Calculated properties

Compound; Symmetry; Case; Theory; Remark; Result
Re3B; Cmcm; at 4 GPa; DFT (PBE); -; "longest Re–X distance (X = first-shell neighbor) 2.241 Å; change in cell volume -1.051 %"
SrZn3O4; R-3m; -; DFT (PBEsol); -; average volume per atom 11.3 Å³/atom
calcium titanium tin oxide Ca2TiSnO6; I4/m, No. 87; -; r2SCAN+rVV10; -; conduction-band effective mass 0.79 m_e
hafnium platinum selenide HfPtSe4; C2/m, No. 12; (100) in-plane biaxial strain of +2%; r2SCAN+rVV10; -; average volume per atom 24.4 Å³/atom
γ-P3N5; Imm2, No. 44; (001) in-plane biaxial strain of -1.2%; PBE+D3(BJ); -; conduction-band effective mass 0.94 m_e
Bi3Te2S; P-3m1, No. 164; (0001) in-plane biaxial strain of -2.4%; PBE+D3+SOC; -; "elastic strain energy 8.169 meV atom⁻¹; average in-plane normal stress (+ tensile, − compressive) -1.727 GPa"
InFeCrO4; R3m; -; DFT (PBE); doubtful; DOS near EF (about ±0.2 eV) 0.646 states/eV per atom
ordered Ba0.5Sr0.5RuO3; Imm2, No. 44; -; DFT (PBE); -; longest Sr–X distance (X = first-shell neighbor) 3.150 Å